Mn3Ni2 [Immm] by PBEsol -> lowest zone-center optical phonon frequency (negative if imaginary) 97.95 cm^-1
Nb3W2Mo [P2/m] by HSE06 -> lowest zone-center optical phonon frequency (negative if imaginary) 107.7 cm^-1